DFT results

gaseous MoOCl was studied in ωB97M-V//PBE0-D3(BJ), where its ground-state spin multiplicity (2S+1) equals 4.
Within r2SCAN ΔSCF on r2SCAN+rVV10 geometries, an O atom (bonded to O, and to Ti of the surface; accepting an H bond from O; one of 2 alike) of intact adsorbed O3 on TiN(111) covered by 2/3 ML O + 1/3 ML OH, both on the N sites that continue the bulk lattice (1.08 nm⁻² coverage) (remark: its lab check passed, but had no case like this; an idealized termination; at best metastable, as a reacted form is lower; a bond of the surface opens) is found to have an O 1s core-level binding energy (CLBE, Fermi-level reference, aligned to one measured peak) of 531.36 eV.
The initial uptake of MoF6 with no inhibitor on bare Cu(100) versus amorphous Si3N4 with 4.3 NH2 and 4.3 NH per nm² (precursor at 10 Pa) was studied in transition-state theory on r2SCAN+rVV10 (no better than guessing on published processes) (remark: this method missed its lab check on sticking probabilities; first steps on ideal surfaces, not a film's selectivity; one patch of a glass that a learned potential made; the slab has a lower form; this approach missed its lab check on selectivity; uptake on Cu(100) may be too high), where its log10[uptake rate on Cu(100) / uptake rate on Si₃N₄] at 250 °C equals 0.2.
Cu(CH₃C(O)CHC(CH₂)O)* → Cu* + CH₃C(O)CHC(CH₂)O* on Cu(111) was studied in rev-vdW-DF2 (remark: this method missed its lab check), where its intrinsic activation energy of the surface step, from the adsorbed reactant equals 0.62 eV.